| Compound | Symmetry | Functional | Result |
|---|---|---|---|
| Zr₄PTe₅ | C2/m | r2SCAN+rVV10 | lightness (L*) 72; color coordinate a* 1; CIELAB yellow-blue coordinate b* 12; chroma (C*ab) 12 |
| RbOsF6 | R-3m | r2SCAN shifted to the HSE06 gap | refractive index at 589 nm (E ⊥ c) 1.58; c-axis refractive index at 589 nm 1.60 |
| PuU₂O₆ | Immm | r2SCAN+U | me* 3.40 m_e |
| ThMgRb₂Se₄ | P2/m | r2SCAN+rVV10 shifted to the HSE06 gap | calculated optical absorption onset relative to Eg 0.58 eV; direct absorption onset at α = 10 μm⁻¹ 3.58 eV; absorption coefficient at 589 nm from direct transitions 0.00 per μm; ideal solar cell efficiency for a 0.5 μm thick absorber with direct absorption only 3.0 % |
| TiVPt2 | P4/mmm | r2SCAN | V-site μ_spin magnitude (incl. SOC) 1.80 μ_B |
| AuCu₂Pt | Cmmm | r2SCAN | ⟨ε2^inter⟩ (800–2500 nm) 28 |
| Pt₂RhFe | Cmmm | r2SCAN | ⟨ε2^inter⟩ (800–2500 nm) 49 |
| KBaCrS4 | P21/m | r2SCAN+rVV10 | average K Bader charge 0.85 e; average Ba Bader charge 1.48 e; average Cr Bader charge 1.34 e; average S Bader charge -0.92 e |
| K₂VO₆P | P2₁/c | r2SCAN | mean Bader atomic volume of potassium 20.5 Å^3; mean Bader atomic volume of vanadium 7.3 Å^3; mean Bader atomic volume of phosphorus 2.9 Å^3; mean Bader atomic volume of oxygen 17.9 Å^3 |
| Rb3K2PuO6 | C2/m | HSE06 | calculated VBM–CBM gap 3.53 eV |
| RhK₂Br₂Cl₄ | I4/mmm | r2SCAN+rVV10 | average K Bader charge 0.88 e; average Rh Bader charge 1.03 e; average Br Bader charge -0.34 e; average Cl Bader charge -0.52 e |
| Cu₅Pt₆Fe | Immm | r2SCAN | average Fe Bader charge 0.99 e; average Pt Bader charge -0.48 e; average Cu Bader charge 0.38 e |
| SnRhAs | P2₁/c | r2SCAN | volume-normalised absorption cross-section of a small spherical particle in water over 400–700 nm 11 μm²/μm³; volume-normalised absorption cross-section of a small spherical particle in water over 700–1350 nm 6.9 μm²/μm³ |
| Al₂CoTi₈ | Immm | r2SCAN | net spin moment 0.00 μB per atom |
| Ga₂Cu₃La | Cmmm | r2SCAN | bulk modulus B 103 GPa |
| AgAcSeS | R3̄m | r2SCAN+rVV10 | E_form -1.56 eV per atom |
| Sc3Hf4NbN8 | R-3m | r2SCAN | mean Bader atomic volume of scandium 8.8 Å^3; mean Bader atomic volume of hafnium 10.7 Å^3; mean Bader atomic volume of niobium 12.6 Å^3; mean Bader atomic volume of nitrogen 12.5 Å^3 |
| Ni₃OF₅ | P2/m | HSE06 | calculated VBM–CBM gap 2.40 eV |
| SnVNb | I4mm | r2SCAN | Vzz at the Nb nucleus -2.20 ×10²¹ V/m²; asymmetry parameter of the electric field gradient at Nb 0.00; unsigned quadrupole coupling constant (QCC) of Nb 17.0 MHz; highest NQR transition frequency for Nb 2.84 MHz; Vzz at the V nucleus -1.20 ×10²¹ V/m²; asymmetry parameter of the electric field gradient at V 0.00 |
| Pt₅PdMn₂ | Pbam | r2SCAN | average Mn Bader charge 1.10 e; average Pd Bader charge -0.13 e; average Pt Bader charge -0.42 e |
| MgAgGe₂O₆ | C2/c | r2SCAN | 4d orbital population per Ag atom (occupied states) 9.4; centroid of the occupied Ag 4d PDOS (E_VBM = 0) -2.93 eV; 4s orbital population per Ge atom (occupied states) 0.5; centroid of the occupied Ge 4s PDOS (E_VBM = 0) -8.17 eV; 4p orbital population per Ge atom (occupied states) 1.0; centroid of the occupied Ge 4p PDOS (E_VBM = 0) -5.01 eV |
| PuCa₅Te₆ | C2/m | r2SCAN+rVV10 | mean Bader atomic volume of calcium 14.8 Å^3; mean Bader atomic volume of plutonium 24.6 Å^3; mean Bader atomic volume of tellurium 47.7 Å^3 |
| CoFeBaP₂ | I4̄m2 | r2SCAN | modulus of elasticity in shear 51.4 GPa; E-modulus 123 GPa; ν 0.20; ρ 5.68 g/cm^3; modulus of hydrostatic compression 67.8 GPa; AU 0.31 |
| ZnSrO₂ | Pnma | r2SCAN | Vzz at the Sr nucleus 2.08 ×10²¹ V/m²; asymmetry parameter of the electric field gradient at Sr 0.63; unsigned quadrupole coupling constant (QCC) of Sr 15.3 MHz; highest NQR transition frequency for Sr 2.47 MHz; Vzz at the Zn nucleus 4.38 ×10²¹ V/m²; asymmetry parameter of the electric field gradient at Zn 0.09 |
| BiGaCo₂Nb₂ | I4̄2d | r2SCAN | modulus of elasticity in shear 83.1 GPa; E-modulus 213 GPa; ν 0.28; ρ 9.52 g/cm^3; modulus of hydrostatic compression 163 GPa; AU 0.11 |
| ZnHoPO | R3̄m | r2SCAN | E(VB) − E(VB−1) 0.00 eV |
| Pu₂P₃N₇ | P2₁2₁2 | r2SCAN | modulus of elasticity in shear 109 GPa; E-modulus 275 GPa; ν 0.26; ρ 7.83 g/cm^3; modulus of hydrostatic compression 186 GPa; AU 0.16 |
| Al₂Ba₃ | Cmmm | r2SCAN | unscreened free-electron (Drude) plasma energy 2.27 eV; minimum unscreened plasma energy over polarizations 1.89 eV; ħω of the lowest plasmon 8.51 eV; negative of the ratio of the real to the imaginary part of the permittivity at 633 nm 0.22; total solar absorptance of an opaque surface 49 %; luminous transmittance of a 10 nm thick film 41 % |
| MnPd3 | I4/mmm | r2SCAN | ⟨ε2^inter⟩ (800–2500 nm) 40 |
| Mg₅O₆H₂ | P3̄m1 | r2SCAN + spin-orbit coupling | spin splitting of the valence band 0.00 meV; spin-splitting coefficient αVB 0.00 eV Å; conduction band spin-splitting energy 0.00 meV; spin-splitting strength α in the conduction band 0.00 eV Å |
| NpEuBa₂O₆ | P1̄ | r2SCAN+U | net spin moment 0.05 μB per atom |
| GdCsTeSe | P6₃mc | r2SCAN+rVV10 | Gd-site μ_spin magnitude (incl. SOC) 6.98 μ_B |